Simulation summary

## amorphous Si3N4 with 4.3 NH2 and 4.3 NH per nm², Mo(CO)6 adsorbed on a full inhibitor layer of trichloro(propyl)silane (bound by Si(nPr)Cl3 + H* → SiC3H7Cl2* + HCl; 2.6 per nm²), 1.16 nm² cell
transition-state theory on ωB97M-V//r²SCAN+rVV10 results
remark: not checked against measurements; one patch of a glass that a learned potential made; the slab has a lower form; with estimated vibrations
molecular desorption activation energy from the local Arrhenius slope at 250 °C: 0.56 eV
lg(k_des/s⁻¹), molecular desorption, T = 150 °C: 9.7
lg(k_des/s⁻¹), molecular desorption, T = 250 °C: 11.0
lg(k_des/s⁻¹), molecular desorption, T = 350 °C: 11.8

## bare W(110), Mo(C6H6)2 adsorbed on a full inhibitor layer of aniline (bound by aniline → C6H6N* + ½ H2; 2.0 per nm²), 1.48 nm² cell
transition-state theory on rev-vdW-DF2//r²SCAN+rVV10 results
remark: not checked against measurements; a structure isn't fully relaxed; with estimated vibrations
molecular desorption activation energy from the local Arrhenius slope at 250 °C: 0.67 eV
lg(k_des/s⁻¹), molecular desorption, T = 150 °C: 8.4
lg(k_des/s⁻¹), molecular desorption, T = 250 °C: 10.0
lg(k_des/s⁻¹), molecular desorption, T = 350 °C: 11.0

## bare Ru(0001) surface, H2O adsorbed on a full inhibitor layer of ethanol (bound by EtOH → C2H5O* + ½ H2; 5.7 per nm²), 1.57 nm² surface unit cell
transition-state theory on optB88-vdW//r²SCAN+rVV10 results
remark: r2SCAN+rVV10 missed its lab check on layers' densities and losses; includes a rearrangement of the surface
molecular desorption activation energy from the local Arrhenius slope at 250 °C: 0.41 eV
lg(k_des/s⁻¹), molecular desorption, T = 150 °C: 12.0
lg(k_des/s⁻¹), molecular desorption, T = 250 °C: 12.9

## bare Mo(110) surface, bis(ethylbenzene)molybdenum adsorbed on a full inhibitor layer of acetic acid (bound by AcOH → C2H3O* + O* + ½ H2; 3.9 per nm²), less one molecule per cell,, 1.54 nm² surface unit cell
transition-state theory on r²SCAN+rVV10 results
remark: not checked against measurements; the adsorbed precursor is ionized, so this holds only at about one per cell; with estimated vibrations
molecular desorption activation energy from the local Arrhenius slope at 250 °C: 1.56 eV
log10(ν_des / s⁻¹) for desorption of the intact molecule at 250 °C: 18.4
lg(k_des/s⁻¹), molecular desorption, T = 150 °C: -0.2
lg(k_des/s⁻¹), molecular desorption, T = 250 °C: 3.4
lg(k_des/s⁻¹), molecular desorption, T = 350 °C: 5.8

## amorphous SiO2 with 4.1 OH per nm², ZrCl4 adsorbed on a full inhibitor layer of (dimethylamino)trimethylsilane (bound by SiMe3(NMe2) + H* → SiC3H9* + C2H7N; 2.8 per nm²), 1.45 nm² cell
transition-state theory on r²SCAN+rVV10 results
remark: not checked against measurements; one patch of a glass that a learned potential made; the slab has a lower form; with estimated vibrations
molecular desorption activation energy from the local Arrhenius slope at 250 °C: 0.45 eV
log10(ν_des / s⁻¹) for desorption of the intact molecule at 250 °C: 16.4
lg(k_des/s⁻¹), molecular desorption, T = 150 °C: 11.0
lg(k_des/s⁻¹), molecular desorption, T = 250 °C: 12.0
lg(k_des/s⁻¹), molecular desorption, T = 350 °C: 12.7

## amorphous Al2O3 with 7.2 OH per nm², MoF6 adsorbed on a full inhibitor layer of acetic acid (bound by AcOH + OH* → C2H3O2* + H2O; 5.4 per nm²), less one molecule per cell,, 1.11 nm² cell
transition-state theory on HSE06-D3(BJ)//r²SCAN+rVV10 results
remark: not checked against measurements; one patch of a glass that a learned potential made; the reference layer relaxed to a lower form; the slab has a lower form; with estimated vibrations
molecular desorption activation energy from the local Arrhenius slope at 400 °C: 0.39 eV
lg(k_des/s⁻¹), molecular desorption, T = 250 °C: 11.5
lg(k_des/s⁻¹), molecular desorption, T = 400 °C: 12.4
lg(k_des/s⁻¹), molecular desorption, T = 550 °C: 12.9

## clean (100) surface of TiN, bis(tert-butylimido)bis(dimethylamido)molybdenum adsorbed on a full inhibitor layer of acetic acid (bound by AcOH → C2H3O2* + ½ H2; 5.6 per nm²), less one molecule per cell,, 1.78 nm² surface unit cell
transition-state theory on r²SCAN+rVV10 results
remark: not checked against measurements; with estimated vibrations
molecular desorption activation energy from the local Arrhenius slope at 250 °C: 1.02 eV
log10(ν_des / s⁻¹) for desorption of the intact molecule at 250 °C: 19.7
lg(k_des/s⁻¹), molecular desorption, T = 150 °C: 7.5
lg(k_des/s⁻¹), molecular desorption, T = 250 °C: 9.8
lg(k_des/s⁻¹), molecular desorption, T = 350 °C: 11.4

## a-TiO₂ with a surface OH coverage of 4.1 per nm², HfCl4 adsorbed on a full inhibitor layer of bis(dimethylamino)dimethylsilane (bound by SiMe2(NMe2)2 + H* → SiC4H12N* + C2H7N; 2.0 per nm²), less one molecule per cell,, 1.46 nm² surface unit cell
transition-state theory on HSE06-D3(BJ)//r²SCAN+rVV10 results
remark: not checked against measurements; one patch of a glass that a learned potential made; with estimated vibrations
molecular desorption activation energy from the local Arrhenius slope at 250 °C: 2.05 eV
lg(k_des/s⁻¹), molecular desorption, T = 150 °C: -6.6
lg(k_des/s⁻¹), molecular desorption, T = 250 °C: -1.9
lg(k_des/s⁻¹), molecular desorption, T = 350 °C: 1.2

## hydroxylated monoclinic ZrO2(-111), with 4.5 bridging OH per nm², MoO2Cl2 adsorbed on a full inhibitor layer of ethanol (bound by EtOH + OH* → C2H5O* + H2O; 4.5 per nm²), 1.33 nm² cell
transition-state theory on r²SCAN+rVV10 results
remark: not checked against measurements; with estimated vibrations
molecular desorption activation energy from the local Arrhenius slope at 400 °C: 1.91 eV
log10(ν_des / s⁻¹) for desorption of the intact molecule at 400 °C: 18.7
lg(k_des/s⁻¹), molecular desorption, T = 250 °C: 0.3
lg(k_des/s⁻¹), molecular desorption, T = 400 °C: 4.4
lg(k_des/s⁻¹), molecular desorption, T = 550 °C: 7.0

## bare Co(0001) surface, MoO2Cl2 adsorbed on a full inhibitor layer of acetylacetone (enol) (bound by Hacac → C5H7O2* + ½ H2; 2.7 per nm²), 1.47 nm² surface unit cell
transition-state theory on optB88-vdW//r²SCAN+rVV10 results
remark: not checked against measurements; the adsorbed precursor is ionized, so this holds only at about one per cell; with estimated vibrations
molecular desorption activation energy from the local Arrhenius slope at 400 °C: 0.47 eV
lg(k_des/s⁻¹), molecular desorption, T = 250 °C: 11.9
lg(k_des/s⁻¹), molecular desorption, T = 400 °C: 12.9

## W native oxide, modeled as a-WO₃ with 4.1 OH/nm², methoxo(methyl)bis(methylcyclopentadienyl)hafnium adsorbed, 1.46 nm² surface unit cell
transition-state theory on optB88-vdW//r²SCAN+rVV10 results
remark: not checked against measurements; one patch of a glass that a learned potential made
molecular desorption activation energy from the local Arrhenius slope at 250 °C: 1.39 eV
lg(k_des/s⁻¹), molecular desorption, T = 150 °C: 4.6
lg(k_des/s⁻¹), molecular desorption, T = 250 °C: 7.8
lg(k_des/s⁻¹), molecular desorption, T = 350 °C: 9.9
lg(k_des/s⁻¹), molecular desorption, T = 450 °C: 11.4

## amorphous HfO2 with 6.7 OH per nm², bis(cyclopentadienyl)dimethylhafnium adsorbed on a full inhibitor layer of butanethiol (bound by BuSH + OH* → C4H9S* + H2O; 3.3 per nm²), 1.19 nm² cell
transition-state theory on rev-vdW-DF2//r²SCAN+rVV10 results
remark: not checked against measurements; one patch of a glass that a learned potential made; with estimated vibrations
molecular desorption activation energy from the local Arrhenius slope at 250 °C: 0.49 eV
lg(k_des/s⁻¹), molecular desorption, T = 150 °C: 11.9
lg(k_des/s⁻¹), molecular desorption, T = 250 °C: 13.0

## bare Cu(111) surface, tetrakis(tert-butoxo)hafnium adsorbed on a full inhibitor layer of pyridine (bound by pyridine → C5H4N* + ½ H2; 4.7 per nm²), less one molecule per cell,, 1.48 nm² surface unit cell
transition-state theory on optB88-vdW//r²SCAN+rVV10 results
remark: not checked against measurements; with estimated vibrations
molecular desorption activation energy from the local Arrhenius slope at 250 °C: 1.14 eV
lg(k_des/s⁻¹), molecular desorption, T = 150 °C: 7.2
lg(k_des/s⁻¹), molecular desorption, T = 250 °C: 9.8
lg(k_des/s⁻¹), molecular desorption, T = 350 °C: 11.6

## clean (100) surface of TiC, HfCl4 adsorbed on a full inhibitor layer of butanethiol (bound by BuSH → C4H9S* + H*; 2.5 per nm²), less one molecule per cell,, 1.21 nm² surface unit cell
transition-state theory on optB88-vdW//r²SCAN+rVV10 results
remark: not checked against measurements; with estimated vibrations
molecular desorption activation energy from the local Arrhenius slope at 250 °C: 2.80 eV
lg(k_des/s⁻¹), molecular desorption, T = 150 °C: -15.6
lg(k_des/s⁻¹), molecular desorption, T = 250 °C: -9.2
lg(k_des/s⁻¹), molecular desorption, T = 350 °C: -4.9

## OH-terminated disordered RuO₂ layer on Ru(0001) at 3.8 OH/nm², modelling native ruthenium oxide, HfCl4 adsorbed on a full inhibitor layer of acetylacetone (enol) (bound by Hacac + OH* → C5H7O2* + H2O; 2.5 per nm²), less one molecule per cell,, 1.57 nm² surface unit cell
transition-state theory on optB88-vdW//r²SCAN+rVV10 results
remark: not checked against measurements; its electronic state is in doubt; one patch of a glass that a learned potential made; with estimated vibrations
molecular desorption activation energy from the local Arrhenius slope at 250 °C: 1.87 eV
lg(k_des/s⁻¹), molecular desorption, T = 150 °C: -3.5
lg(k_des/s⁻¹), molecular desorption, T = 250 °C: 0.8
lg(k_des/s⁻¹), molecular desorption, T = 350 °C: 3.6

## AlN(0001), with NH2 on three in four of the top Al atoms and NH3 on the rest, Mo(C6H6)2 adsorbed, 1.00 nm² cell
transition-state theory on rev-vdW-DF2//r²SCAN+rVV10 results
remark: not checked against measurements; a structure isn't fully relaxed; the polar slab has an unscreened field
molecular desorption activation energy from the local Arrhenius slope at 250 °C: 0.41 eV
lg(k_des/s⁻¹), molecular desorption, T = 150 °C: 11.2
lg(k_des/s⁻¹), molecular desorption, T = 250 °C: 12.1
lg(k_des/s⁻¹), molecular desorption, T = 350 °C: 12.8